Formula, Space group, Case, Theory, Remark, Result
orthorhombic barium orthosilicate, "Pnma, orthorhombic", "point defect Rb_Ba (7-fold site), 1/8 substitution", SCAN, doubtful: it includes the strain energy of another functional's geometry, substitution energy 5.1 eV
NaZnAsO4, I-4, "(100) surface, 5.1 Å film", HSE, -, computed band gap 4.9 eV
Sc2Pd3Al, "P-3m1, trigonal", "(10-10) slab, slab thickness = 11.7 Å", PET-OMat-S (machine-learned potential), -, surface energy 1.3 J/m²
KTcO3, P21/m, "(001) surface, 19.6 Å film", HISS, -, electron affinity 2.1 eV
LaAu2AgAl2, "P-3m1, trigonal", "(10-10) slab, slab thickness = 11.5 Å", LDA, -, density of states within about 0.2 eV of the Fermi level 0.597 states/eV per atom
niobium diselenide (NbSe2), "P6_3/mmc, hexagonal", "point defect Ge_Nb (site 1 of 2), 1/12 substitution", rVV10, -, substitution energy 2.6 eV
WNi3, I4/mmm, "(100) surface, 7.1 Å film", HISS+SOC, -, computed band gap 0.0 eV
CsLiCl2, "P4/nmm, tetragonal", "point defect Se_Cl (6-fold site), 1/16 substitution", GGA-PBEsol, -, substitution energy 3.5 eV
stannite Cu2ZnSiTe4, "I-42m, tetragonal", "point defect Sn_Cu, 1/8 substitution", HSE, -, computed gap between filled and empty levels 0.000 eV
gallium(III) telluride (Ga2Te3), "I4_1md, tetragonal", "point defect Ti_Ga, 1/12 substitution", r²SCAN, -, lattice constant a 7.810 Å; lattice constant c 11.75 Å; mean distance from the doped site to its 4 nearest neighbours 2.756 Å; change in volume per atom 0.117 %
MgNiSi, "P4/nmm, tetragonal", -, PET-OMat-S (machine-learned potential), -, elastic constant C44 35.66 GPa; Poisson's ratio (Hill average) 0.316; longitudinal speed of sound in a polycrystal 5.848 km/s; transverse speed of sound in a polycrystal 3.030 km/s; elastic Debye temperature 407.4 K
CaSn2S5, "Pmmn, orthorhombic", "neutral point defect Sn_i, relative to the pure elements, supercell of 32 atoms", optB86b-vdW, doubtful: it includes the strain energy of another functional's geometry, formation energy -0.5 eV
CsCrTe2, "C2/m, monoclinic", -, HSE, -, computed band gap 0.8 eV
LaMnRuP2, "I-4m2, tetragonal", "(100) slab, slab thickness = 8.0 Å", PBEsol+DMFT, -, largest lasting moment of a d shell in the paramagnet 2.701 μB; largest instantaneous moment of a d shell 3.030 μB
InAsO4, Cmcm, "neutral In vacancy, 36-atom cell", r²SCAN, -, mean outward shift of the defect site's first shell of neighbours 0.130 Å; largest shift of a host atom 0.263 Å
MoPtNi2, "I-4m2, tetragonal", "(100) slab, slab thickness = 7.3 Å", r2SCAN+rVV10, "doubtful: the average over energy may be far from the value at the Fermi level itself, and can even change the other way", density of states within about 0.2 eV of the Fermi level 0.921 states/eV per atom